First-principles data

InGaZnO$_{4}$ (amorphous, low density, 5.53 g/cm³), O atom (bonded to 2 Ga and 1 Zn; 3.86 Å from the defect) at interstitial H (charge -1; as a hydroxyl; nearest metals Zn at 2.6 Å, In at 2.8 Å, Ga at 2.9 Å, Ga at 2.9 Å and In at 3.1 Å) by HSE06 on r²SCAN geometries (remark: such values missed their lab check; a learned potential made the glass; it may ionize in a larger cell; metals trap two of the electrons, and in HSE06 such forms are almost never as stable as charge +1; the sign means little, as η is near 1) → quadrupole coupling C_Q of ¹⁷O -5.77 MHz
clean α-Al$_{2}$O$_{3}$(0001) slab, surface Al atom (bonded to 3 O, and to C of the adsorbate; 0.3 Å above the adsorbate-free surface's top heavy atom) beside reacted AlMe2(OiPr) (split into C4H10AlO (on Al and O) and CH3 (on Al)), coverage 0.73 per nm² by r²SCAN ΔSCF on r²SCAN+rVV10 geometries (remark: its lab check passed, but had no case like this; its calibration, in a metal, may not carry over; other products may be lower) → core-level Al 2p3/2 binding energy (from the vacuum level of the adsorbate-free surface, calibrated to one measured line) 79.28 eV